## orthorhombic Zr₂Cd₃In₃ (space group Pmmm, no. 47)
r²SCAN results
bulk elastic modulus: 89 GPa

## (211) tetragonal Mg₄PdGa surface (space group I422, no. 97)
r²SCAN results
surface energy γ: 0.9 J/m²